Computed values

Within DFT (PBE), ZrMnSi (Pnma) (no spin) (remark: doubtful: it includes the strain energy of another functional's geometry) is found to have an energy relative to the ferromagnetic start of 212.6 meV per Mn atom.